Calculated properties

According to r2SCAN+rVV10, a Ga atom (bonded to 3 C, and to N of the surface) of intact adsorbed GaMe3 on F- and NH-terminated amorphous Si3N4 (4.3 and 4.3 per nm², respectively) (at a coverage of 0.86/nm²) (remark: one small patch, and a learned potential made the glass; the surface is metastable, as it has a lower form) has a shortest Ga–C bond of 1.97 Å, a Ga-C bond length (max) of 1.98 Å, a length of the Ga-N bond to the substrate of 2.28 Å and a perpendicular height above the outermost heavy atom of the adsorbate-free substrate of 1.3 Å.